Simulation summary

crystal	system	functional	remark	E_seg at the most favorable segregation site, relative to a substitutional site in bulk Mo (negative if bound) [eV]
Pb at the Σ5 (310)[001] symmetric tilt grain boundary in bcc Mo	one solute atom per 0.78 nm²	DFT-PBEsol	the same calculation in r2SCAN missed its lab check	-1.07